## RbGdBeF6 in P21/m
r²SCAN shifted to the HSE06 gap results
real part of the refractive index at 589 nm with the electric field 53° off the a axis: 1.44
principal refractive index at 589 nm (axis inclined 29° to c): 1.45
n_b(589 nm): 1.45

## calcium manganese fluoride CaMn2F6 in P4_2/mnm, No. 136
r²SCAN+U shifted to the HSE06 gap results
RI at 589 nm (polarization ⊥ c): 1.47
refractive index along the c axis at 589 nm: 1.49

## Fr2LiF3 in C2/m
r²SCAN shifted to the HSE06 gap results
refractive index at 589 nm approximately along c*: 1.57
n_b(589 nm): 1.58
real part of the refractive index at 589 nm with the electric field 4° off the a axis: 1.58

## manganese hafnium fluoride Mn2HfF8 in C2/m, No. 12
r²SCAN+U shifted to the HSE06 gap results
principal refractive index at 589 nm (axis inclined 27° to c): 1.53
n_b(589 nm): 1.54
real part of the refractive index at 589 nm with the electric field 15° off the a axis: 1.55

## C16H10N4O4 in P-1, No. 2
r²SCAN+rVV10 shifted to the HSE06 gap results
real part of the refractive index at 589 nm with the electric field 11° off the a axis: 1.61
principal refractive index at 589 nm (axis inclined 33° to c): 1.84
refractive index at 589 nm in a direction 54° from the b axis: 2.01

## ZrBaSi2O7 in C2, No. 5
r²SCAN shifted to the HSE06 gap results
refractive index along the c axis at 589 nm: 1.77
n_b(589 nm): 1.80
n(589 nm) for E ⊥ bc: 1.81

## thallium cadmium uranium oxide Tl2Cd2UO6 in C2/m, No. 12
r²SCAN shifted to the HSE06 gap results
refractive index at 589 nm approximately along c*: 2.25
real part of the refractive index at 589 nm with the electric field 9° off the a axis: 2.31
n_b(589 nm): 2.32

## RhSbO4 in Pnc2
r²SCAN shifted to the HSE06 gap results
refractive index along the a axis at 589 nm: 2.69
n_b(589 nm): 2.51
refractive index along the c axis at 589 nm: 2.59